Calculated properties

- bare WC(0001), ending in W versus amorphous SiO2 with 4.1 OH per nm², initial uptake of (cyclopentadienyl)tris(dimethylamido)hafnium with no inhibitor, under 10 Pa of precursor: transition-state theory on optB88-vdW//r²SCAN+rVV10 (no better than guessing on published processes) (remark: r2SCAN+rVV10 missed its lab check on sticking probabilities; first steps on ideal surfaces, not a film's selectivity; one patch of a glass that a learned potential made; the slab has a lower form; this approach missed its lab check on selectivity; uptake on WC(0001) may be too high) log10 of the uptake rate on WC(0001) over that on SiO2 (150 °C) 0.0, log10 of the uptake rate on WC(0001) over that on SiO2 (250 °C) 0.0, log10 of the uptake rate on WC(0001) over that on SiO2 (350 °C) 0.0